Simulation summary

We ran PBE0-D3(BJ)/SMD//B3LYP-D4 on aqueous hydrolysis of the Si–P bond in the SiF3–PH2 cluster model of P-doped Si (extra explicit H2O: 3, medium: pure water, mechanism: associative) (remark: this method missed its lab check; in ωB97M-V/SMD it lies below a neighboring minimum, so is no barrier from that side) and found that its Gibbs free energy of the second transition state (H transfer) relative to the separated reactants at 25 °C is 9.0 kJ/mol.
We ran ωB97M-V/C-PCM//B3LYP-D4 on the oxidation of the Ge–Si bond in the SiGe cluster model GeH2F-SiH3 by HO2⁻ in water (reactants plus 3 explicit H2O, etchant conc. 1 M, multistep oxidative route) (remark: this method missed its lab check; the vibrations don't confirm a saddle) and found that its Gibbs energy of the second transition state relative to the separated reactants (Si-O forms and Ge-O breaks, 25 °C) is 10.5 kJ/mol.
We ran ωB97M-V/SMD//B3LYP-D4 on the aqueous Si(GeH3)2(OH)-GeH3 + NH2O⁻ reaction (Si–Ge cleavage, SiGe cluster model) (microsolvated by 3 extra waters, 1 mol/L etchant, associative route) (remark: this method missed its lab check; the vibrations don't confirm a saddle) and found that its Gibbs free energy change ΔG on going from the separated reactants to the second TS (Si–Ge scission) at 25 °C is -6.3 kJ/mol.
When the aqueous cleavage of the Zr-N bond of ZrF3-NHZr(OH)3 (a cluster model of the oxidised surface of a nitride of Zr) by HF with H3O⁺ (3 further explicit waters, etchant at 1 mol/L, its parts already together, a path on which the metal first binds the new group) is calculated with LC-ωPBE-D3(BJ)/SMD//B3LYP-D4 (remark: this method missed its lab check; includes the metal's uptake of water; the metal may hold too few waters; forms with a further bridge, which can be much lower, were left out), the Gibbs free energy change ΔG on going from the separated reactants to the second TS (Zr–N scission) at 25 °C is -187.4 kJ/mol and the product-complex free energy at 25 °C, referenced to the free reactants is -309.9 kJ/mol.
We ran LC-ωPBE-D3(BJ)/SMD//B3LYP-D4 on aqueous-phase scission of the hafnium–oxygen bond in Hf(OH)F2-OHf(OH)3 (a molecular model for HfO2) by H2O2 (whose oxygen–oxygen bond stays intact) (3 additional explicit water molecules, 1 M etchant, pathway in which the metal first binds the incoming group) (remark: this method missed its lab check; in ωB97M-V/SMD it lies below a neighboring minimum, so is no barrier from that side; includes the metal's uptake of water; the metal may hold too few waters; forms with a further bridge, which can be much lower, were left out) and found that its Gibbs free energy of the second transition state (H transfer) relative to the separated reactants at 25 °C is -113.1 kJ/mol.
We ran LC-ωPBE-D3(BJ)/SMD//B3LYP-D4 on water-induced Si–O bond rupture in a low-κ organosilicate modeled as a Si(CH3)(OH)2-OSiH3 cluster in aqueous solution (extra explicit H2O: 2, medium: pure water, mechanism: associative) (remark: this method missed its lab check; in ωB97M-V/SMD it lies below a neighboring minimum, so is no barrier from that side) and found that its Gibbs free energy of the second transition state (H transfer) relative to the separated reactants at 25 °C is 109.2 kJ/mol.
We ran r2SCAN-D4/SMD//B3LYP-D4 on Ge–Ge bond scission by HF2⁻ in water for the germanium model cluster GeH2(GeH3)–GeH3 (direct mechanism with no adduct intermediate, 4 additional explicit waters, etchant concentration 1 mol/L) (remark: this method missed its lab check; the vibrations don't confirm a saddle) and found that its Gibbs free energy of the second transition state (H transfer) relative to the separated reactants at 25 °C is 143.4 kJ/mol.
When HF-mediated Si–O bond scission in the SiO2 model cluster Si(OH)3-OSi(OH)3 in water (microsolvated by 2 extra waters, 1 mol/L etchant, associative route) is calculated with r2SCAN-D4/SMD//B3LYP-D4 (remark: this method missed its lab check; in ωB97M-V/SMD it lies below a neighboring minimum, so is no barrier from that side), the Gibbs free energy of the second transition state (H transfer) relative to the separated reactants at 25 °C is 27.7 kJ/mol.
We ran PBE0-D3(BJ)/SMD//B3LYP-D4 on the hydrolysis of the Ge-Ge bond in GeH2(GeH3)-GeH3 (a cluster model of germanium) in aqueous solution (+4 explicit H2O, pure H2O, direct, no adduct) (remark: this method missed its lab check; in ωB97M-V/SMD it lies below a neighboring minimum, so is no barrier from that side) and found that its Gibbs free energy of the second transition state (H transfer) relative to the separated reactants at 25 °C is 153.4 kJ/mol.
We ran ωB97M-V/C-PCM//B3LYP-D4 on the aqueous cleavage of the Si-H bond of SiH(SiH3)2-H (a cluster model of silicon) by HF2⁻ (1 further explicit water, etchant at 1 mol/L, associative path) (remark: this method missed its lab check; no saddle was found, so a constrained structure stands in for it; with so few waters the separated reactants lie too high, so the etchant seems too reactive) and found that its ΔG‡ of TS2 (Si–H scission with H transfer, 25 °C) measured from the separated reactants is 83.9 kJ/mol.
When the aqueous cleavage of the Si-O bond of SiF3-OSn(OH)3 (a cluster model of a silicate of Sn) by water (3 further explicit waters, in pure water, associative path) is calculated with PBE0-D3(BJ)/SMD//B3LYP-D4 (remark: this method missed its lab check; in ωB97M-V/SMD it lies below a neighboring minimum, so is no barrier from that side; includes the metal's uptake of water; the metal may hold too few waters; forms with a further bridge, which can be much lower, were left out), the Gibbs free energy of the second transition state (H transfer) relative to the separated reactants at 25 °C is -16.9 kJ/mol.
When the attack of aqueous F⁻, accompanied by NH4⁺, on SiCN (modeled by the Si(CH3)3-NHSiH3 cluster) with rupture of the Si–N bond (associative mechanism, 3 additional explicit waters, preformed etchant complex at 1 mol/L) is calculated with PBE0-D3(BJ)/SMD//B3LYP-D4 (remark: this method missed its lab check; in ωB97M-V/SMD it lies below a neighboring minimum, so is no barrier from that side), the Gibbs free energy change ΔG on going from the separated reactants to the second TS (Si–N scission) at 25 °C is 43.8 kJ/mol.
We ran ωB97M-V/SMD//B3LYP-D4 on the aqueous cleavage of the Ge-Si bond of GeH(SiH3)(OH)-SiH3 (a cluster model of SiGe) by water (helped by H3PO4) (3 further explicit waters, etchant at 1 mol/L, direct path with no adduct) (remark: this method missed its lab check; in ωB97M-V/SMD it lies below a neighboring minimum, so is no barrier from that side) and found that its Gibbs free energy of the second transition state (H transfer) relative to the separated reactants at 25 °C is 166.1 kJ/mol and its ΔG(TS3, 2 H transfers) vs. separated reactants at 25 °C is 161.5 kJ/mol.
When the aqueous cleavage of the Ge-Ge bond of GeH(GeH3)(OH)-GeH3 (a cluster model of germanium) by NH2O⁻ (3 further explicit waters, etchant at 1 mol/L, associative path) is calculated with ωB97M-V/C-PCM//B3LYP-D4 (remark: this method missed its lab check; the vibrations don't confirm a saddle), the Gibbs free energy of TS2 (Ge–Ge bond cleavage) relative to the separated reactants at 25 °C is 47.3 kJ/mol.
When aqueous-phase silicon–nitrogen bond hydrolysis assisted by H3PO4 in silicon nitride modeled as the Si(OH)3-NHSi(NH2)3 cluster (microsolvated by 3 extra waters, 1 mol/L etchant, associative route) is calculated with LC-ωPBE-D3(BJ)/SMD//B3LYP-D4 (remark: this method missed its lab check; in ωB97M-V/SMD it lies below a neighboring minimum, so is no barrier from that side), the Gibbs free energy of the second transition state (H transfer) relative to the separated reactants at 25 °C is 25.7 kJ/mol.
We ran ωB97M-V/C-PCM//B3LYP-D4 on the Si-N cleavage reaction in silicon nitride wet etching by aqueous HF2⁻ (model cluster SiF3-NHSiF3) (microsolvated by 3 extra waters, 1 mol/L etchant, associative route) (remark: this method missed its lab check; in ωB97M-V/SMD it lies below a neighboring minimum, so is no barrier from that side) and found that its ΔG(TS2, 2 H transfers) vs. separated reactants at 25 °C is -20.9 kJ/mol.